Compound	System	Functional	Remark	Si 2p CLS vs. the same atom with the defect absent [eV]	Si 2p ΔBE, initial-state part (with defect minus without, same atom) [eV]	Final-state (screening) contribution to the Si 2p binding energy shift relative to the same atom in the defect-free structure [eV]
SiO₂/Si(001) (model 2)	Si atom (bonded to 2 O at 1.58 to 1.59 Å, 1 H at 1.67 Å and 1 Si at 2.34 Å; bonded to the added H; 1.1 Å into the Si from the interface) at a regular Si-Si bond with added H (charge +1; 1.9 Å into the Si from the interface) in a stack	PBEsol ΔSCF on HSE06 geometries	atoms' shifts narrowly missed their lab check; one small model of the interface; the frozen core made Si's shifts 12% too large in test molecules	0.89	1.02	-0.13